Calculated properties

Q: What does PBEsol give for orthorhombic antipolar ZrO2 (space group No. 61, Pbca) containing indium on 6.25% and tantalum on 6.25% of its cation sites (no applied stress, one SQS realization with cell contents Zr28In2Ta2O64) (remark: not checked against measurements)?
A: The minimum pseudocubic lattice parameter is 5.017 angstrom, the bpc (apc ≤ bpc ≤ cpc) is 5.069 angstrom and the long-axis lattice parameter of the pseudocubic cell is 5.242 angstrom.

Q: What does r2SCAN+rVV10 give for t-phase ZrO2 (P42/nmc) with 6.25% Al (cation-site basis) and 1.56% compensating O vacancies (O-site basis) (+1% biaxial strain relative to the polar phase's (001) plane, lowest-energy orientation for this phase, one Zr30Al2O63 SQS cell) (remark: not checked against measurements; the tetragonal cell is distorted, and is tetragonal only on average)?
A: The minimum pseudocubic lattice parameter is 5.051 angstrom, the bpc (apc ≤ bpc ≤ cpc) is 5.094 angstrom and the long-axis lattice parameter of the pseudocubic cell is 5.309 angstrom.

Task: estimate the r2SCAN+rVV10 result for tetragonal (P42/nmc) HfO2 with Sn on 6.25% of the cation sites (clamped to the polar phase's (111) plane at +2% biaxial strain, in its own lowest orientation, one quasi-random Hf30Sn2O64 cell) (remark: not checked against measurements; the tetragonal cell is distorted, and is tetragonal only on average).
Answer: minimum pseudocubic lattice parameter 5.079 angstrom, bpc (apc ≤ bpc ≤ cpc) 5.082 angstrom and long-axis lattice parameter of the pseudocubic cell 5.214 angstrom

Q: What does LDA give for HfO2:Sr (Pca2₁, 3.12% cation-site substitution, 1.56% of O sites vacant for charge balance) (-3% biaxial strain relative to the polar phase's (001) plane, lowest-energy orientation for this phase, one Hf31SrO63 SQS cell) (remark: not checked against measurements)?
A: The minimum pseudocubic lattice parameter is 4.833 angstrom, the bpc (apc ≤ bpc ≤ cpc) is 5.037 angstrom and the long-axis lattice parameter of the pseudocubic cell is 5.252 angstrom.

Task: estimate the r2SCAN+rVV10 result for Sc-Nb co-doped m-ZrO2 (P21/c), 12.5 cat% Sc and 12.5 cat% Nb (no applied stress, one SQS realization with cell contents Zr24Sc4Nb4O64) (remark: not checked against measurements).
Answer: minimum pseudocubic lattice parameter 5.095 angstrom, bpc (apc ≤ bpc ≤ cpc) 5.200 angstrom and long-axis lattice parameter of the pseudocubic cell 5.263 angstrom

Task: estimate the LDA result for Ge-doped antipolar orthorhombic Pbca Hf0.5Zr0.5O2 with 6.25% of the cation sites occupied by Ge (-3% biaxial strain relative to the polar phase's (001) plane, lowest-energy orientation for this phase, one Hf15Zr15Ge2O64 SQS cell) (remark: not checked against measurements).
Answer: minimum pseudocubic lattice parameter 4.827 angstrom, bpc (apc ≤ bpc ≤ cpc) 5.058 angstrom and long-axis lattice parameter of the pseudocubic cell 5.203 angstrom

Q: What does r2SCAN give for vacancy-compensated Nd-doped HfO2 (monoclinic, P21/c) with 6.25% Nd on cation sites and 1.56% vacancies on O sites (+2% biaxial strain relative to the polar phase's (111) plane, lowest-energy orientation for this phase, one Hf30Nd2O63 SQS cell) (remark: not checked against measurements)?
A: The minimum pseudocubic lattice parameter is 4.984 angstrom, the bpc (apc ≤ bpc ≤ cpc) is 5.147 angstrom and the long-axis lattice parameter of the pseudocubic cell is 5.329 angstrom.

Task: estimate the HSE06 result for vacancy-compensated Ni-doped ZrO2 (monoclinic, P21/c) with 6.25% Ni on cation sites and 3.12% vacancies on O sites (no applied stress, one SQS realization with cell contents Zr30Ni2O62) (remark: not checked against measurements).
Answer: minimum pseudocubic lattice parameter 5.154 angstrom, bpc (apc ≤ bpc ≤ cpc) 5.178 angstrom and long-axis lattice parameter of the pseudocubic cell 5.319 angstrom